PET-MAD-S 1.6 (machine-learned potential) gives trigonal MgLaCuP2 (P3m1) a bulk modulus K of 74 GPa.
MACE-MPA-0 (machine-learned potential) predicts that cubic Ca2AlAsO6 (Fm-3m) has a bulk modulus K of 163 GPa.